Calculated properties

According to HISS, NiAuSnSb [P3m1] has a density of states within about 0.4 eV of the Fermi energy of 0.281 states/eV per atom.

At the SOGGA level, Co substituting for Ir in HfIrCu4 [F-43m] (1 in 4) shows a density of states within about 0.4 eV of the Fermi energy of 0.664 states/eV per atom, a spin polarization near E_F of -12.87 %, a cell spin magnetic moment of 0.971 μ_B and a largest local spin magnetic moment μ_spin of 0.989 μ_B.

At the r2SCAN-L level, S substituting for O in rutile WO2 [P42/mnm] (12.5% S) (remark: doubtful: the cells may differ in a second way, such as a distortion that only some of them made, so their differences needn't come from the stated change) shows a density of states within about 0.4 eV of the Fermi energy of 0.316 states/eV per atom.

At the HSE06 level, neutral V_Ru (next to 2 Cu, 6 Ru and 6 Ta) in CuRu4Ta3 [Pmmm] (32-atom cell) shows a density of states within about 0.4 eV of the Fermi energy of 0.251 states/eV per atom.

At the PBEsol level, Al2CrHf3C2 [P3m1] shows a density of states within about 0.4 eV of the Fermi energy of 0.478 states/eV per atom, a largest local spin magnetic moment μ_spin of 0.000 μ_B and a spin polarization near E_F of 14.20 %.

At the PBEsol level, Nb_Zr (3-fold site) in MoZrCN [P3] (1 in 9) shows a density of states within about 0.4 eV of the Fermi energy of 0.429 states/eV per atom.

At the r2SCAN level, neutral Ar_i in Al4CoRh2 [P4/mmm] (28-atom cell) shows a density of states within about 0.4 eV of the Fermi energy of 0.344 states/eV per atom.

According to HSE03, Sn2CuPd5 [Pbam] has a density of states within about 0.4 eV of the Fermi energy of 0.321 states/eV per atom.

At the r2SCAN level, P_N in Ni2W3N [P4_132] (1 in 4) shows a density of states within about 0.4 eV of the Fermi energy of 0.585 states/eV per atom.

At the r2SCAN level, Al8Rh2Fe [Immm] (remark: not the ground state) shows a density of states within about 0.4 eV of the Fermi energy of 0.221 states/eV per atom, a spin polarization near E_F of 24.92 % and a largest local spin magnetic moment μ_spin of 1.741 μ_B.

At the LDA level, neutral V_Al (6-fold site) in SnAl5Sr5 [P-6m2] (44-atom cell) shows a density of states within about 0.4 eV of the Fermi energy of 0.409 states/eV per atom.

According to HSE06, neutral Si_Ge (site 2 of 3) in Sn3SiGe4 [Amm2] (32-atom cell) has a density of states within about 0.4 eV of the Fermi energy of 0.043 states/eV per atom.

According to rev-vdW-DF2, MoVS2Te2 [Cm] has a density of states within about 0.4 eV of the Fermi energy of 0.367 states/eV per atom, a spin polarization near E_F of -23.50 % and a largest local spin magnetic moment μ_spin of 0.635 μ_B.

At the HSE06 level, neutral H_i in GaIr2Ta [P4/mmm] (32-atom cell) shows a density of states within about 0.4 eV of the Fermi energy of 0.287 states/eV per atom.

According to r2SCAN+SOC, Tl_Ga in Al8Ga2V [P-1] (1 in 6) has a density of states within about 0.4 eV of the Fermi energy of 0.398 states/eV per atom.

According to HISS, Au_Pd (next to 12 Pd) in Pd7Ca [Fm-3m] (1 in 28) has a density of states within about 0.4 eV of the Fermi energy of 0.703 states/eV per atom.